Computed values

Calculations on B hopping between interstitial positions in NbAl3 (I4/mmm, #139) (highest-energy TS for 3D migration, B coordination: 3 Al + 1 Nb) with r2SCAN yield a d_min(B-Al) of 1.93 Å, a d_min(B-Nb) of 2.00 Å, a shortest distance from B to any Al site of the undistorted host lattice of 1.27 Å and a boron hopping distance of 2.87 Å.